Simulation summary

Compound & Case & Functional & Remark & Result \\
\hline
Ru(10-10) with its terrace covered by 6.5 Cl per nm² & etch step *RuCl3 + *Cl → RuCl4(g) (the Ru is an adatom, and takes Cl from the terrace), cell area 0.92 nm² & r2SCAN+rVV10 & not checked against measurements; a structure isn't fully relaxed; r2SCAN+rVV10's magnetism here may be an artefact; the open-shell product is less sure & overall barrier (largest rise from any state to a later one, desorption included) 5.77 eV \\
non-crystalline Ga-Zn oxide of metal composition Ga:Zn = 1:2 & Ga atom (neighbours O at 1.85, 1.90 and 1.92 Å; nearest metal Zn at 2.87 Å; 1.64 Å from the defect) with the most spin in its sphere at an O vacancy (charge +1; the missing O was bonded to 1 Ga and 2 Zn; nearest metals Ga at 1.6 Å, Zn at 1.9 Å, Zn at 2.1 Å, Ga at 2.9 Å and Zn at 3.4 Å) & LAK on r2SCAN geometries & a learned potential made the glass; this form is never the stable one in HSE06 & net s spin on the atom (in its PAW sphere) 0.132 electrons; net p spin on the atom (in its PAW sphere) 0.121 electrons; net d spin on the atom (in its PAW sphere) 0.002 electrons \\
RuCp2 adsorbed on bare WC(0001), ending in W & associative (non-dissociative) adsorption at 1.14 nm⁻² & r2SCAN+rVV10 & partly dissociated, with a bond stretched by over 18% & deformation energy of the surface 0.38 eV; deformation energy of the adsorbate 8.92 eV; interaction energy of the deformed adsorbate and surface -12.73 eV; nonlocal dispersion term of the adsorption energy -1.18 eV \\
hexagonal gallium nitride & boron replacing gallium adjacent to manganese replacing gallium, charge +1, spin 3/2, about C1 symmetry, nucleus: Ga with 4 N at 1.93 to 2.00 Å, 3.25 Å from the atom with the most spin & DD-PBE0 on HSE06 geometries & the isotropic part lacks core polarization & isotropic ⁶⁹Ga hyperfine coupling a 25.6 MHz; axial ⁶⁹Ga hyperfine coupling b (A∥ = a + 2b) 1.59 MHz \\
initially bare Si(111), with adatoms and rest atoms (2×2), after adsorbing 19.5 F per nm² & reaction 1/2 F2(g) → F(surface), 1.53 nm² cell & RPBE//r2SCAN+rVV10 & r2SCAN+rVV10 missed its lab check on metals; a rebuilt layer, which a real surface needn't reach & mean reaction energy (from zero up to this coverage) -3.90 eV; mean reaction energy (from 15.6 per nm² up to this coverage) -3.53 eV \\
Ge(100)(2×1) with 0.5 ML OH and 0.5 ML H paired on each dimer, with OH confined to one side of the row & C atom (in C2H6In; bonded to 3 H and In; one of 2 alike) of reacted InMe3 (split into C2H6In (on O) and CH3 (on Ge)), adsorbed at an areal density of 0.78/nm² & PBEsol ΔSCF on r2SCAN+rVV10 geometries & not checked against measurements; other products may be lower & core-level C 1s binding-energy shift (relative to C bonded to 3 H and In in gaseous InMe3) -0.93 eV \\
pristine TiN(100) & ordered monolayer of the thiol C11H22S (R-SH → RS* + ½ H2, R = undec-10-enyl), 3.74 molecules/nm², 1 per cell & optB88-vdW on rev-vdW-DF2 geometries & not checked against measurements & reaction energy per molecule (from the uncoated surface and the gas, negative if favourable) -2.38 eV \\
OH⁻-driven cleavage of the Si-O linkage of Si(OH)₃-OH in water & associative attack at 1 molar etchant, with 2 more water molecules included explicitly & LC-ωPBE-D3(BJ)/SMD//B3LYP-D4 & this method missed its lab check & Gibbs energy of the reactant complex relative to the separated reactants (25 °C) -12.4 kJ/mol; Gibbs energy of the first transition state relative to the separated reactants (Si-O forms, 25 °C) 33.5 kJ/mol; Gibbs energy of the intermediate relative to the separated reactants (adduct, 25 °C) 7.1 kJ/mol; Gibbs energy of the second transition state relative to the separated reactants (Si-O breaks, 25 °C) 34.4 kJ/mol; Gibbs energy of the product complex relative to the separated reactants (25 °C) -18.4 kJ/mol \\
amorphous In2O3 & In atom (with a share of the trapped electrons; neighbours O at 2.06, 2.15, 2.28 and 2.52 Å; nearest metal In at 2.83 Å; 3.98 Å from the defect) at interstitial H (charge -1; as a hydroxyl; nearest metals In at 2.6 Å, In at 2.7 Å, In at 2.9 Å, In at 3.2 Å and In at 3.2 Å) & DFT (r2SCAN) & a learned potential made the glass; metals trap two of the electrons, and in HSE06 such forms are almost never as stable as charge +1; includes a lasting rearrangement of the glass & gain of s electrons in the atom's sphere (relative to the same atom without the defect) 0.14 \\
amorphous InGaZnO4 & reaction Ga-O + CH3OH → Ga-OCH3 + H-O of one molecule with one Ga-O bond, at one 1.84 Å bond picked for a low product, with the attacked Ga bonded to 4 O, and the leaving O to 2 Ga and 1 Zn at angles of 111° and 123° to the bond, in the product & r2SCAN+rVV10 & a learned potential made the glass; other bonds change too & distance from the attacked Ga to the leaving O 3.07 Å; distance from the attacked Ga to the molecule's O 1.88 Å; distance from the molecule's O to the transferred H 1.61 Å; distance from the leaving O to the transferred H 1.00 Å \\
amorphous In-Ga-Zn oxide (In:Ga:Zn = 1:3:2) & O atom (bonded to 1 Ga and 3 Zn; to 1 Ga and 2 Zn without the defect; 2.89 Å from the defect) at an O vacancy (charge 0; the missing O was bonded to 1 In, 2 Ga and 1 Zn; nearest metals In at 1.6 Å, Ga at 2.0 Å, Zn at 2.1 Å, Ga at 2.2 Å and Zn at 3.6 Å) & DFT (r2SCAN) & such values missed their lab check; a learned potential made the glass; the sign means little, as η is near 1 & quadrupole coupling C_Q of ¹⁷O 3.89 MHz; field-gradient asymmetry η 0.94 \\
aqueous [Cd(SO₄)(OH)(H₂O)₃]⁻ ion & distorted trigonal bipyramidal, singlet, ligand bound by 1 sulfuryl O; ligand, in any protonation state: sulfate & ωB97M-V/SMD//B3LYP-D4 with no outer waters & - & intrinsic atomic orbital charge on Cd 1.56 e; intrinsic atomic orbital charge on the SO4 ligand -1.73 e; mean intrinsic atomic orbital charge per water ligand 0.00 e; intrinsic atomic orbital charge on the hydroxide ligand -0.82 e; intrinsic atomic orbital charge on the most positive H 0.428 e \\